First-principles data

an O vacancy with added H near the interface of amorphous La2O3 on amorphous SiO2, 2.4 Å into the amorphous La2O3 from interface 1 | TASK (remark: one site in one model; the passivant doesn't stay bonded at the defect; an unsure charge correction; its depth differs with its charge; the same calculation in HSE06 missed its lab check) | transition level above valence band of amorphous La2O3 (+3/+1) 2.11 eV